Formula  Symmetry  Case  Functional  Work function [eV]
Ti3Ru3SiP2  P-62m  (10-11) surface  r²SCAN+rVV10  3.72
TaBeB  No. 12  (11-2) surface plane  r²SCAN  4.56
MgPdSn  No. 166  (01-15) surface plane  r²SCAN  4.14
Mn2Al8C5  R-3m  (10-11) surface  r²SCAN  3.92
Ca3BeO  Pm-3m  (110) surface  r²SCAN  2.59
ScHf4C5  I4/m  (310) surface  r²SCAN  4.48
Pd3Ag2Au3  I-4m2  (114) surface  r²SCAN  5.02
LiTiZn2  No. 225  (111) surface plane  PBEsol  3.57